* barium gold tin antimonide (Ba2Au3SnSb4) (C222, orthorhombic), Sr incorporated on the Ba sublattice (SrBa), 1 in 6: HSE06 density of states N(E) averaged over approximately EF ± 0.4 eV 0.246 states/eV per atom
* NbMnIrAl (F-43m): PBEsol+SOC (remark: doubtful: the average over energy may be far from the value at the Fermi level itself, and can even change the other way) density of states N(E) averaged over approximately EF ± 0.4 eV 0.323 states/eV per atom
* TiNb3Co8 intermetallic (P3m1, trigonal): PBEsol density of states N(E) averaged over approximately EF ± 0.4 eV 1.441 states/eV per atom, spin polarization ratio near the Fermi energy -7.08 %, maximum site-projected spin moment 0.670 μ_B
* Ti4ZnAl11 (P4mm), Cd substituting for Al (site 4 of 7), 9.09% Cd: AM05 density of states N(E) averaged over approximately EF ± 0.4 eV 0.417 states/eV per atom
* BaMnCoP2 (I-4m2): LDA density of states N(E) averaged over approximately EF ± 0.4 eV 0.596 states/eV per atom
* tin germanide (Sn5Ge7) (P3, trigonal), Ga incorporated on the Sn sublattice (GaSn) (next to 1 Ge and 3 Sn), 1 in 15: optB88-vdW density of states N(E) averaged over approximately EF ± 0.4 eV 0.141 states/eV per atom
* VHfNbC3 (P3m1), neutral V vacancy, 24-atom cell: r²SCAN+SOC (remark: doubtful: the average over energy may be far from the value at the Fermi level itself, and can even change the other way) density of states N(E) averaged over approximately EF ± 0.4 eV 0.299 states/eV per atom
* Ta7Nb5 intermetallic (Cmmm, orthorhombic), Mo incorporated on the Nb sublattice (MoNb) (site 3 of 3), 1 in 10: r²SCAN+SOC density of states N(E) averaged over approximately EF ± 0.4 eV 1.286 states/eV per atom